K$_2$Ni$_2$Se$_4$U [P-1, triclinic] | HSE06 | calculated smallest direct gap: 1.73 eV
LaYO2(O2) [Cm] | HSE06 | calculated smallest direct gap: 5.60 eV | calculated SOC-corrected band gap: 5.52 eV
ordered HgTe$_{0.25}$S$_{0.75}$ [Pmn2$_1$, orthorhombic] | HSE06 | calculated smallest direct gap: 0.28 eV | calculated SOC-corrected band gap: 0.20 eV | calculated minimum vertical band gap in the presence of SOC: 0.20 eV
Li$_6$O$_7$Si$_2$ [P-42$_1$m, tetragonal] | HSE06 | calculated smallest direct gap: 6.91 eV | calculated SOC-corrected band gap: 6.71 eV
AuScSrTe$_3$ [P2$_1$/m, monoclinic] | HSE06 | calculated smallest direct gap: 0.85 eV | calculated SOC-corrected band gap: 0.55 eV | calculated minimum vertical band gap in the presence of SOC: 0.74 eV
β-BiF$_3$ | HSE06 | calculated smallest direct gap: 6.28 eV | calculated SOC-corrected band gap: 5.03 eV | calculated minimum vertical band gap in the presence of SOC: 5.16 eV
Ca$_5$FSb$_3$ [I4/mcm, tetragonal] | r2SCAN+rVV10 | calculated smallest direct gap: 1.00 eV | calculated SOC-corrected band gap: 0.61 eV
U2H2Br3Cl [P3m1] | HSE06 | calculated smallest direct gap: 2.31 eV
F$_4$NaY [P4/mmm, tetragonal] | HSE06 | calculated smallest direct gap: 9.46 eV | calculated SOC-corrected band gap: 9.21 eV
C$_{10}$H$_{18}$O$_6$ [P2$_1$/c, monoclinic] | r2SCAN+rVV10 | calculated smallest direct gap: 5.77 eV
BaF$_7$FeMn [P2$_1$/c, monoclinic] | HSE06 | calculated smallest direct gap: 2.87 eV
IPSi [Pca2$_1$, orthorhombic] | HSE06 | calculated smallest direct gap: 3.14 eV | calculated SOC-corrected band gap: 2.64 eV | calculated minimum vertical band gap in the presence of SOC: 2.91 eV
BaInF5 [P212121] | r2SCAN | calculated smallest direct gap: 5.15 eV
CsMoO$_6$Sb [Ima2, orthorhombic] | HSE06 | calculated smallest direct gap: 3.94 eV | calculated SOC-corrected band gap: 3.87 eV | calculated minimum vertical band gap in the presence of SOC: 3.90 eV
CsBiSnI6 [P312] | r2SCAN+rVV10 | calculated smallest direct gap: 2.35 eV | calculated SOC-corrected band gap: 1.42 eV
C$_{13}$H$_{10}$NO$_2$P [C2, monoclinic] | HSE06 | calculated smallest direct gap: 4.38 eV | calculated SOC-corrected band gap: 4.37 eV
K3GaH6 [Cmc21] | HSE06 | calculated smallest direct gap: 4.48 eV | calculated SOC-corrected band gap: 4.44 eV
CePN3 [Cmcm] | HSE06 | calculated smallest direct gap: 2.49 eV | calculated SOC-corrected band gap: 2.40 eV
I$_6$LiNaU [P-31c, trigonal] | r2SCAN+U | calculated smallest direct gap: 1.42 eV | calculated SOC-corrected band gap: 1.09 eV
F$_2$O$_2$TlV [P2$_1$/m, monoclinic] | HSE06 | calculated smallest direct gap: 3.40 eV | calculated SOC-corrected band gap: 2.82 eV | calculated minimum vertical band gap in the presence of SOC: 3.39 eV
Ac$_2$MgO$_6$Pb [P2$_1$/c, monoclinic] | HSE06 | calculated smallest direct gap: 3.85 eV | calculated SOC-corrected band gap: 3.49 eV | calculated minimum vertical band gap in the presence of SOC: 3.82 eV
Br$_3$Tc [Pmmn, orthorhombic] | HSE06 | calculated smallest direct gap: 1.53 eV
O$_{11}$Tb$_2$Te$_4$ [C2/c, monoclinic] | HSE06 (remark: 4f levels left out) | calculated smallest direct gap: 4.75 eV | calculated SOC-corrected band gap: 4.60 eV | calculated minimum vertical band gap in the presence of SOC: 4.72 eV
Bi$_2$S$_9$Y$_4$ [P-3c1, trigonal] | HSE06 | calculated smallest direct gap: 3.07 eV | calculated SOC-corrected band gap: 2.14 eV | calculated minimum vertical band gap in the presence of SOC: 2.14 eV